DFT results

tetragonal Ta-Pt-Al compound TaPtAl<sub>2</sub> in #139
functional: PET-OMat-S (machine-learned potential)
elastic constant C44: 12.58 GPa
Poisson's ratio (Hill average): 0.438
longitudinal speed of sound in a polycrystal: 4.148 km/s
transverse speed of sound in a polycrystal: 1.379 km/s
elastic Debye temperature: 185.6 K